Compound	Space group	Functional	CBM effective mass [mₑ]
KCaCoH6 (potassium calcium cobalt hydride)	F-43m	r2SCAN	0.85
Sr2NCl	R-3m	r2SCAN	0.55
Na2Nb4O11 (sodium niobium oxide)	Cc	r2SCAN	1.70
RhCaTeO6	P-31c	r2SCAN	5.60
C13H13N3OS	P21	r2SCAN+rVV10	17.00
LiTaO3	P4/mbm	r2SCAN	0.47
MnF4 (manganese fluoride)	P21/c	r2SCAN+U+rVV10	33.00
RbLuNiS3	P21/m	r2SCAN+rVV10	1.30
Y2NiRhO6	C2/m	r2SCAN+U	3.20
LiYI4 (lithium yttrium iodide)	C2/m	r2SCAN+rVV10	1.00
C4H6N3NaO6	P21/c	r2SCAN+rVV10	7.20
AgZn2Cl5	Cmcm	r2SCAN+rVV10	0.45
NaRb2BP2	C2/m	r2SCAN+rVV10	0.97
BiCu2AlS4 (bismuth copper aluminum sulfide)	I-42m	r2SCAN	0.84
Dy2Mo3O10(SeO3)2·H2O	P21/m	r2SCAN	2.00
LaSbF8	P21/m	r2SCAN	1.10